Computed values

bare Cu(111), inhibitor layer of ethanethiol (bound by EtSH → C2H5S* + ½ H2), 1.48 nm² cell, 0.7 molecules per nm²
functional: r2SCAN+rVV10
mean interatomic distance of the S-Cu bonds to the surface: 2.38 angstrom
average Bader charge on each molecule's largest adsorbed fragment: -0.35 e
Δμ$_{z}$ of the cell relative to the uninhibited surface, with z along the outward normal and positive meaning positive end outward: 0.33 e Å